| Compound | Space group | Theory | Cell volume per atom [Å3/atom] |
|---|---|---|---|
| rhombohedral NaO3At | R3c | HSE | 15 |